With DFT (r2SCAN), we obtain for Ga1 Lu1 O4 Zn1 (R3m, no. 160) a ρ of 7.42 g/cc, a formation energy with respect to competing phases of 40 meV atom⁻¹ and a cohesion energy of 5.44 eV atom⁻¹.
Calculations on In2 O5 Ti1 (Pnma, no. 62) with r2SCANh yield a calculated minimum direct band gap of 3.64 eV, a calculated energy gap including spin-orbit interaction of 3.61 eV, a ρ of 6.30 g/cc and a formation energy with respect to competing phases of 0 meV atom⁻¹. Experiment gives it a density of 6.25 g/cm³ (measured density).
Calculations on Hf6NiAl2 (P-62m) with DFT (r2SCAN) yield a B_0 of 126 GPa.
Calculations on anti-CdI2-type Ti2O with DFT-PBEsol yield a resistivity of a square wire of width 8 nm at room temperature of 24.7 micro-ohm cm.
With hybrid DFT (HSE06), we obtain for B1 S3 Sm1 (Pna2_1, no. 33) (remark: 4f levels left out) a calculated bandgap energy of 3.32 eV.
With DFT (r2SCAN), we obtain for Sb2 Sm1 Zn1 (C222_1, no. 20) a ρ of 7.31 g/cc, a formation energy with respect to competing phases of 113 meV atom⁻¹ and an electronic DOS g(E_F) of 0.29 per eV per atom.
With DFT (r2SCAN), we obtain for the (100) surface of MoZn3 (Pm-3m) a surface energy σ of 2.17 J m⁻².
Calculations on ordered Ga0.25Al0.75P (P-43m, no. 215) with r2SCAN+rVV10 yield a ρ of 2.80 g/cc, a formation energy with respect to competing phases of 3 meV atom⁻¹ and a cohesion energy of 4.23 eV atom⁻¹.
With revTPSS, we obtain for Sc2Mg2Ag (I4/mmm) a volume of 21.7 Å^3/atom.
Calculations on Al1 Cu2 In1 Se4 (I-4, no. 82) with r2SCAN+rVV10 yield a κ_L along a at room temperature (BTE, r2SCAN) of 5.41 W/m·K, a lattice contribution to the thermal conductivity along b at room temperature (Boltzmann transport, r2SCAN meta-GGA) of 5.41 W/m·K, a c-axis phonon thermal conductivity κ_ph at room temperature (Boltzmann transport equation, r²SCAN meta-GGA) of 5.49 W/m·K, a phonon MFP at 50% of cumulative κ_L at room temperature from the Boltzmann transport equation with r2SCAN of 185.6 nm, an isotopically pure average lattice thermal conductivity at room temperature (r2SCAN, BTE) of 5.47 W/m·K and a relative weight of four-phonon processes in the scattering of heat-conducting phonons at room temperature from r2SCAN with van der Waals interactions of 16.8 %.
Calculations on N2 Sr1 Zn2 (P-3m1, no. 164) with TASK yield a calculated TASK lowest direct band gap minus fundamental band gap of 0.00 eV.
With r2SCAN+U, we obtain for a (210)-oriented As2 Ni1 O4 surface (P4_2/mbc, no. 135) a surface energy σ of 0.51 J m⁻².